Computed values

According to LDA on r2SCAN+rVV10 geometries, a free-standing (100) slab of polar orthorhombic (Pca21) HfO2 with 6 cation layers (polar c direction, nothing adsorbed, each 51 Å² 1×2 cell with 1 O vacancy and 2 Lu in place of Hf, Lu in the top cation plane) (remark: not checked against measurements; the doped film is only metastable) has an E_sol(Lu), bixbyite Lu2O3 consumed, monoclinic HfO2 released of 0.005 eV per Lu and a doping-induced change in the vacuum level difference (dopant-side surface minus opposite surface) of -0.68 eV. At the ωB97X-D3(BJ) level, the gas-phase abstraction Sc(acac)3 + H → Sc(CH3C(O)CHC(CH2)O)(acac)2 + H2 (acac: acetylacetonate) shows a partial atomic charge (Hirshfeld) on Sc in product 1 of 0.53 e, an internuclear distance R(H–H) of the bond created in the second product of 0.76 angstrom and a Mayer bond order of the new H-H bond in the second product of 1.00.